compound; symmetry; case; theory; remark; result
Ce-doped monoclinic HfO2 (P21/c) with 12.5% of cation sites substituted; -; clamped to the polar phase's (111) plane at 0% biaxial strain, in its own lowest orientation, one quasi-random Hf28Ce4O64 cell; r2SCAN+rVV10; "not checked against measurements; the monoclinic phase is strongly distorted"; total energy difference with respect to the Pca2_1 ferroelectric film 44.3 meV per formula unit
p(2×2) asymmetric-dimer model of clean Si(100); -; one impact of a neutral 25 eV C atom, incident along the normal, on a line that passes 1.79 Å from Si at the top and 0.84 Å from Si 1.4 Å below the top, slab at 0 K, depths below the host's highest atom, negative above it; r2SCAN molecular dynamics; one trajectory, not a mean; "projectile kinetic energy E_k at time 18.4 fs 15.45 eV; projectile kinetic energy E_k at time 19 fs 13.99 eV; projectile kinetic energy E_k at time 39.3 fs 8.52 eV; projectile kinetic energy E_k at time 71.4 fs 1.75 eV; projectile kinetic energy E_k at time 163.8 fs 0.70 eV; projectile kinetic energy E_k at time 286.3 fs 0.21 eV"
one Cd atom on free-standing monolayer 1H-MoSe2 with O in place of one Se of the upper face; -; where it lands from above, in a periodic sheet of 81 atoms; HSE06+rVV10 on r2SCAN+rVV10 geometries; -; "ε_HOMO relative to E_vac on the atom's side -5.47 eV; E_LUMO vs. vacuum level on the side with the atom -3.97 eV"
rutile GeO2; P42/mnm; Cr on Ge's site, net spin 1 μB at charge +1 and 2 μB at charge 0; r²SCAN; "one charge would lose its carrier to a band; such energies were too low in their lab check"; "classical (Franck-Condon) emission energy for radiative electron capture at charge +1 1.82 eV; vertical photoionization energy for hole emission from charge state +1 0.68 eV"
amorphous 3:2:1 indium-gallium-zinc oxide; -; O atom (bonded to 2 In and 1 Ga at 1.83 to 2.14 Å), defect-free, quenched sample 6; r2SCAN with semicore states; "such values missed their lab check; a learned potential made the glass"; ¹⁷O quadrupolar coupling constant C_Q 4.82 MHz
short-circuited Cr/PbZr0.5Ti0.5O3/Cr heterostructure (tetragonal P4mm film, all layers (001)-oriented); -; 16 cation planes thick, ending in (Zr,Ti)O2 below and PbO above, ordered alloy, bcc Cr strained to fit the film, abrupt single-domain model; RPBE on r2SCAN+rVV10 geometries; "not checked against measurements; sensitive to spin; a band edge may be pinned at the Fermi level; carriers spilled into the film in r2SCAN+rVV10, so barriers and fields reflect a pinned band edge, not the interface; electrons in the film probably pin an interface's barrier; such voltages were far off in lab checks, mostly with the wrong sign"; built-in bias V_bi (TE minus BE electron barrier, D = 0) 0.04 V
Si3N4(0001) (β phase, NH2: 6.0 nm⁻², NH: 6.0 nm⁻²); -; "C atom (in C5H5Ni; bonded to H and 2 C; one of 3 alike) of the adsorbed product of the step N-H* + NiCp2 → N-Ni(C5H5)* + CpH, coverage 0.67 per nm²"; r2SCAN+rVV10; the product may have lower forms; "bond distance R(C–H) 1.08 angstrom; length of the shortest carbon–carbon bond 1.39 angstrom; upper end of the C–C bond-length range 1.44 angstrom; height above the topmost non-hydrogen atom of the adsorbate-free surface 2.3 angstrom"
m-phase HfO2 (P21/c) containing strontium at 3.12% and molybdenum at 3.12% of all cations; -; stress-free, one quasi-random Hf30SrMoO64 cell; r2SCAN+rVV10; -; "beta angle of the monoclinic unit cell 99.1 deg; volume per cation site 34.40 Å³"
silanol-terminated SiO2(101) in the α-cristobalite structure, α_OH = 4.9 OH/nm² (single silanols only); -; "reaction O-Co(C5H5)* + MeOH → O-Co(OMe)* + CpH (co-reactant's ligand exchange; following O-H* + CoCp2 → O-Co(C5H5)* + CpH; the grafted Co is bonded to one O and one OH of the surface), 1.63 nm² cell"; transition-state theory on ωB97M-V//r2SCAN+rVV10; "r2SCAN+rVV10 missed its lab check on barriers; a spin crossing wasn't calculated; its electronic state is in doubt; the products lie above the transition state; the reference surface isn't in its lowest form; the reference surface relaxed to a lower form"; "log₁₀ of the first-order rate constant for reaction from the adsorbed state, in s⁻¹, at 100 °C 2.6; log₁₀ of the first-order rate constant for reaction from the adsorbed state, in s⁻¹, at 200 °C 4.7; log₁₀ of the first-order rate constant for reaction from the adsorbed state, in s⁻¹, at 300 °C 6.2; log₁₀ of the first-order rate constant for reaction from the adsorbed state, in s⁻¹, at 400 °C 7.2"
amorphous oxide of In and Zn in the atomic ratio 2:1; -; "In atom (bonded to 5 O; 3.72 Å from the defect) at an O vacancy holding two H (charge +2; as one H on metal and a hydroxyl; the missing O was bonded to 4 In; nearest metals In at 1.9 Å, In at 2.0 Å, In at 2.4 Å, In at 2.6 Å and In at 3.3 Å)"; HSE06 on r2SCAN geometries; "such values missed their lab check, which had only other elements; a learned potential made the glass; includes a lasting rearrangement of the glass"; nuclear quadrupole interaction constant C_Q(¹¹⁵In) -183 MHz
isolated-molecule (gas-phase) reaction Al(N(CH3)2)3 + PH3 → Al(N(CH3)2)2(PH2) + HN(CH3)2; -; -; ωB97M-V//ωB97X-D3(BJ); -; "Eckart tunnelling correction κ for the highest-energy TS at 100 °C 2.9; Eckart tunnelling correction κ for the highest-energy TS at 200 °C 1.9; Eckart tunnelling correction κ for the highest-energy TS at 300 °C 1.6; Eckart tunnelling correction κ for the highest-energy TS at 400 °C 1.4"
gas-phase ion-pair formation e⁻ + Mo(NtBu)(NMe2)2 → Mo(NtBu)(NMe2)⁻ + NMe2⁺ (rearranged) + e⁻; -; -; ωB97M-V//ωB97X-D3(BJ); "not checked against measurements; a ground state's spin is unsure"; thermodynamic threshold energy at 0 K 8.00 eV
O vacancy near the interface of SiO2 on relaxed Si0.25Ge0.75(001); -; 4.0 Å into the amorphous SiO2 from interface 1, at a site bonded to 2 Si, Fermi level at the VBM of Si0.25Ge0.75, against O2 molecules; HSE; "one site in one model; not converged with the cell's size; not checked against measurements"; formation energy for a defect charge of +2 9.00 eV
rutile SnO2; P42/mnm; N on O's site next to N on O's site, charge 0, spin 1, about C2h symmetry, nucleus: O with 3 Sn at 2.06 to 2.07 Å, 2.93 Å from the atom with the most spin, mean of 4 alike; r2SCAN on HSE06 geometries; -; "eQV_zz/h at the ¹⁷O nucleus 6.20 MHz; local spin population from Voronoi analysis 0.015 electrons"
amorphous Al2O3 with a surface OH density of 7.2 nm⁻²; -; "C atom (in a molecule with no bond to the surface; bonded to 2 H and 2 C; one of 2 alike) of intact adsorbed (benzene)(1,3-cyclohexadiene)ruthenium, coverage 0.90 per nm²"; HSE06 ΔSCF on r2SCAN+rVV10 geometries; "its lab check passed, but had no case like this; one small patch, and a learned potential made the glass; the surface is metastable, as it has a lower form"; BE(C 1s) relative to E_vac of the surface prior to adsorption (single-line experimental calibration) 289.28 eV
4H-SiC; P63mc; Ga on Si's site next to O on C's site, 4H polytype, charge -1, on the C site with 4 Si at 1.89 Å and the Si site with 4 C at 1.89 to 1.90 Å; r²SCAN; -; "Bader charge on a single Si atom at 3.1 Å from the defect centre 2.77 e; ⟨q_Bader⟩ over 2 C atoms at 3.5 Å from the defect centre -2.80 e; Bader charge on a single Si atom at 3.5 Å from the defect centre 2.78 e; Bader charge on a single Si atom at 3.6 Å from the defect centre 2.77 e; ⟨q_Bader⟩ over 2 C atoms at 3.7 Å from the defect centre -2.79 e; Bader charge on a single Si atom at 4.0 Å from the defect centre 2.78 e"
Ru2Al3; I4/mmm, no. 139; unsupported nanowire of diameter 1.21 nm with its axis along [110], made, 37 atoms per repeat, as Al22Ru15; r²SCAN; "magnetic here, unlike the bulk, perhaps spuriously; functionals differ widely on its moments"; "max. site magnetic moment 1.16 μB; min. on-site moment μ_min (negative if antiparallel to μ_max) -0.03 μB; net total of the atom-resolved magnetic moments (37-atom cell) 1.59 μB"
BiSbTe3; P2/m; Ru on Bi's site, an ordered alloy; DD-RSH-CAM; -; "nearest-neighbour Ru–Te distance, charge state -1 2.67 angstrom; Ru off-site displacement, q = -1 0.31 angstrom"
the reaction Co(CH3N(CH2)CH2CH2N(CH3)CH3)* → Co* + CH3N(CH2)CH2CH2N(CH3)CH3* on Co/Si-terminated CoSi2(110); -; -; harmonic transition-state theory on RPBE//rev-vdW-DF2; an earlier saddle may be higher; "lg(k_fwd/s⁻¹) at 200 °C 9.4; lg(k_fwd/s⁻¹) at 300 °C 10.0; lg(k_fwd/s⁻¹) at 400 °C 10.4; log10(k_rev/s⁻¹) at 300 °C, per site at unit coverages 4.7"
rhombohedral perovskite LaAlO3; -; defect pair of Si on the Al site and N on the O site (SiAl–NO), charge +4, C1 symmetry, atom: the defect's Si, with 3 O and 1 N as neighbours; r²SCAN; -; "on-site force constant along the stiffest axis (all other atoms fixed) 52.9 eV/Å²; second-largest eigenvalue of the single-atom Hessian (all other atoms frozen) 50.6 eV/Å²; lowest eigenvalue of the single-atom Hessian (all other atoms frozen) 44.5 eV/Å²"
Cu6Sn5; C2/c; η′-phase structure, axes b < c < a, β = 98°, in shear on (100) along [010], other stresses relaxed; RPBE; "not checked against measurements; earlier instabilities weren't tested"; γ_eng at τ_peak 19.2 %
low-density amorphous structure of InGaZnO4 at 5.53 grams per cubic centimetre; -; "Ga atom (neighbours O at 1.83, 1.88 and 1.94 Å; H at 1.56 Å; nearest metal Zn at 3.02 Å; 1.56 Å from the defect) at an O vacancy with one H 2.7 Å away (charge -1; as H on metal; the missing O was bonded to 1 Ga and 2 Zn; the metals nearest to the vacant site are Ga at 1.4 Å, Zn at 1.8 Å, Ga at 2.9 Å, Zn at 3.4 Å and Ga at 3.7 Å)"; r²SCAN; "such values missed their lab check; a learned potential made the glass; metals trap two of the electrons, and in HSE06 such forms are almost never as stable as charge +1"; "NQCC C_Q for Ga-71 33.4 MHz; η (EFG) 0.56"
monoclinic HfO2; P21/c, no. 14; defect pair of Ta on the Hf site and N on the O site (TaHf–NO), on the O site with 3 Hf neighbours at a mean 2.08 Å, net spin 1 μB at charge +3 and 0 μB at charge +2, in a metastable form at charge +2; DD-r2SCAN; "one charge is never the lowest (negative U); the pair isn't bound at some charges; such barriers missed their lab check, and real ones can be far lower"; "classical barrier to electron trapping by the defect in charge state +3, from configuration-coordinate curves 2.08 eV; Marcus barrier for electron capture in charge state +3 1.62 eV"
atomic H adsorbed on Ni/Si-terminated NiSi(111) precovered with 1.3 iPr-amd per nm²; -; 1.54 nm² cell, iPr-amd: N,N'-diisopropylacetamidinate; rev-vdW-DF2; "this method missed its lab check on clean surfaces; the clean surface's cell may differ in width"; change in adsorbate binding energy from the clean surface (positive = weakened, negative = strengthened) 0.04 eV
the gas-phase protolysis Ti(CH3)Cl3 + N2H4 → Ti(NH2NH)Cl3 + CH4; -; -; CCSD(T)//ωB97X-D3(BJ); "the same calculation in ωB97M-V missed its lab check on activation energies; its basis overbinds saddles with such heavy atoms, so the barrier is probably too low"; H(TS) − H(separated reactants) at 298 K on the singlet (S = 0) surface 20.0 kJ mol⁻¹
gas-phase reaction WCl5(NMe2) → WCl5 + NMe2; -; -; a collision-limit estimate on ωB97M(2)//PBE0-D3(BJ); "not checked against measurements; spin-orbit coupling is treated only roughly"; "upper limit of log10 k∞ (k∞ in s⁻¹) at 300 °C -0.7; upper limit of log10 k∞ (k∞ in s⁻¹) at 400 °C 2.3"
CNH2* → NH2* + C* on Al-terminated Ni2Al3(10-11); -; -; harmonic transition-state theory on RPBE//rev-vdW-DF2; -; "lg(k_fwd/s⁻¹) at 200 °C 7.3; lg(k_fwd/s⁻¹) at 300 °C 8.4; lg(k_fwd/s⁻¹) at 400 °C 9.2; log10(k_rev/s⁻¹) at 300 °C, per site at unit coverages -5.7"
MgZnO2 (Pmc21) with Ga replacing 12.5% of the Zn atoms, i.e. 2.6×10²¹ Ga atoms per cm³; -; ordered alloy, periodic array of neutral dopants, at the undoped r2SCAN lattice, no spin-orbit coupling; HSE06 on r2SCAN geometries; this method missed its lab check; "calculated bandgap shift of the undoped host with the same number of added electrons and a uniform compensating background -0.304 eV; increase in the absorption threshold energy on adding the same number of electrons to the undoped host in jellium 1.417 eV; optical effective mass for the same electron doping modelled by a uniform neutralising background instead of dopants 0.547 m_e; bare plasma energy of the jellium-doped host at the same electron density 2.58 eV"
theta-TaN(0001) terminated by Ta; -; ordered monolayer of the amine C6H7N (R-NH2 → RNH2*, R = phenyl), 4.48 molecules per nm², 2 per cell; rev-vdW-DF2; "this kind of calculation missed its lab check; such tilts were far too large; a ring has leant over, and binds through its carbons"; mean polar angle of the tail axes w.r.t. the surface normal 53.5 deg
HfSiO4; I41/amd, no. 141; B on the Si site (BSi), net spin 1 μB at charge 0 and 0 μB at charge -1; HISS; such values missed their lab check; "classical (Franck-Condon) emission energy for radiative electron capture at charge 0 4.27 eV; vertical optical ionization energy, electron to the conduction band, initial charge state -1 7.88 eV; vertical photoluminescence energy for hole capture at charge -1 0.33 eV; vertical photoionization energy for hole emission from charge state 0 3.94 eV"
zinc-blende GaAs; -; defect pair of an As vacancy and B on the Ga site (VAs–BGa), charge +1, Cs symmetry, local vibrational mode: the 2nd highest of 3; HSE06 at r2SCAN's lattice; -; harmonic frequency calculated in the 64-atom host supercell with one k-point 617 cm^-1
3R-MoS2; -; Pt interstitial (Pt_i), with the pure elements as reservoirs; HSE; "a lower state may be missing; a hybrid suits this metal reservoir poorly; not checked against measurements"; "defect formation energy E^f for a mid-gap Fermi level 1.78 eV; energetically most favorable charge state, Fermi level halfway between VBM and CBM 0.00 e; defect formation energy ΔH_D,q (q = 0, E_F = E_V) 1.78 eV"